Computed values

(O2)SnF5 (C2) by r2SCAN+rVV10 → gravimetric heat capacity at constant volume (298 K) 0.668 kJ/(kg K)
Mg(AsF6)2 (P-1) by r2SCAN+rVV10 → gravimetric heat capacity at constant volume (298 K) 0.707 kJ/(kg K)
fergusonite LuNbO4 (C2/c) by r2SCAN meta-GGA → gravimetric heat capacity at constant volume (298 K) 0.341 kJ/(kg K)
RbTbCdTe3 (Cmcm) by r2SCAN+rVV10 → gravimetric heat capacity at constant volume (298 K) 0.199 kJ/(kg K)
Al2(SeO3)3 (P63/m) by r2SCAN meta-GGA → gravimetric heat capacity at constant volume (298 K) 0.568 kJ/(kg K)
BaHf(PO4)2 (P-3) by r2SCAN meta-GGA → gravimetric heat capacity at constant volume (298 K) 0.400 kJ/(kg K)
Gd(NO3)(OH)2 (P21) by r2SCAN+rVV10 → gravimetric heat capacity at constant volume (298 K) 0.531 kJ/(kg K)
PrZr3F15 (R3m) by r2SCAN meta-GGA → gravimetric heat capacity at constant volume (298 K) 0.571 kJ/(kg K)